According to DFT-HSE06, La2ZnRuO6 in R-3 has a calculated VBM–CBM gap of 1.88 eV.
According to GW (G0W0 from r2SCAN), CaBiO3 in P2_1/c has a calculated VBM–CBM gap of 1.79 eV.
According to DFT-r2SCAN, CoNiP in Pnma has a calculated VBM–CBM gap of 0.00 eV.
At the DFT-HSE06 level, RbCaCoBr5 in C2/c shows a calculated VBM–CBM gap of 4.39 eV.
At the DFT-HSE06 level, Ba2Pd3ZnSb4 in P-4m2 shows a calculated VBM–CBM gap of 0.00 eV.
At the DFT-HSE06 level, AgBi2Cl8 in P-1 shows a calculated VBM–CBM gap of 1.68 eV.
According to DFT-HSE06, Pb2SnS3 in Imm2 has a calculated VBM–CBM gap of 0.38 eV.
According to DFT-HSE06, NiSnP in P2_1/c has a calculated VBM–CBM gap of 0.00 eV.